First-principles data

Hf₂CuAl (space group P4/mmm)
functional: r²SCAN
plasma frequency: 4.18 eV
rms Fermi velocity: 4.28 ×10⁵ m/s
resistivity times mean free path: 13.1 ×10⁻¹⁶ Ω m²
lowest plasma frequency: 3.48 eV
highest plasma frequency: 4.49 eV
resistivity times mean free path along best axis: 10.7 ×10⁻¹⁶ Ω m²

Sr₂CaBiN (space group P4/mmm)
functional: r2SCAN+rVV10
volume: 26.5 Å³/atom

A15 Ta₃Sn
functional: r²SCAN
remark: metallic, and in good metals electrons carry most of the heat
electronic thermal conductivity by Wiedemann Franz at 300 K: 4.9 W/(m K)
bulk over shear modulus: 5.08
longitudinal sound speed: 4.03 km/s
transverse sound speed: 1.59 km/s
mean sound speed: 1.80 km/s
Debye temperature: 203 K
minimum lattice thermal conductivity: 0.57 W/(m K)

ZrPd₁₄In (space group P4/mmm)
functional: r²SCAN
mean Bader charge (Zr): 1.84 e
mean Bader charge (Pd): -0.19 e
mean Bader charge (In): 0.88 e

CsTiSe2 (space group C2/c)
functional: r2SCAN+rVV10
formation energy: -1.47 eV/atom

CuInSn4 (space group C2/c), 119Sn Mössbauer spectrum
functional: r²SCAN
mean isomer shift against CaSnO3 or SnO2: 2.77 mm/s

LaCu4Si2 (space group Cmmm)
functional: r²SCAN
mean Bader charge (La): 1.50 e
mean Bader charge (Cu): -0.18 e
mean Bader charge (Si): -0.38 e

Cs₂SnVBr₆ (space group Fm3̄m)
functional: r2SCAN+U+rVV10
distance to the next valence band of its spin: 0.00 eV

Bi₂ZnO₅ (space group Pbca)
functional: r²SCAN
distance to the next valence band: 0.00 eV

BaSrIrGe (space group R3m)
functional: r2SCAN+rVV10
unscreened plasma energy of free electrons: 3.35 eV
least unscreened plasma energy over polarisations: 1.21 eV
lowest plasmon: 10.82 eV
sunlight absorbed by an opaque piece: 50 %
daylight through a 10 nm film: 43 %
width of hyperbolic range: 0.00 eV

Sr₂MnCrO₆ (space group P4/mmm)
functional: r2SCAN+U
remark: metallic, and in good metals electrons carry most of the heat
bulk over shear modulus: 1.64
longitudinal sound speed: 7.74 km/s
transverse sound speed: 4.49 km/s
mean sound speed: 4.98 km/s
Debye temperature: 666 K
minimum lattice thermal conductivity: 1.9 W/(m K)

LaScCu₂As₄ (space group P4mm)
functional: r²SCAN
volume: 18.9 Å³/atom

Sr₂MnRh₂ (space group Immm)
functional: r²SCAN
net magnetic moment: 0.00 μB/atom

Ni₅GaTe₂ (space group I4/mmm)
functional: r2SCAN+rVV10
colour CIELAB (L*): 83
colour CIELAB (a*): 0.00
colour CIELAB (b*): 3
colour CIELAB (C*): 3

Sb2SeSI2 (space group Pm)
functional: r2SCAN+rVV10
electron density of states mass: 0.74 m_e
effective density of conduction states at 300 K: 1.6e+19 per cm³
distance to the next conduction band: 0.41 eV
hole mass: 0.76 m_e
hole density of states mass: 1.1 m_e
effective density of valence states at 300 K: 2.8e+19 per cm³

C₂₂H₃₂N₂O₅ (space group P1)
functional: r2SCAN+rVV10
electrons per atom (filled shells, C 2p): 2.8
band centre from the valence band top (filled shells, C 2p): -4.29 eV
electrons per atom (filled shells, H 1s): 0.7
band centre from the valence band top (filled shells, H 1s): -4.88 eV
electrons per atom (filled shells, O 2p): 4.5
band centre from the valence band top (filled shells, O 2p): -3.22 eV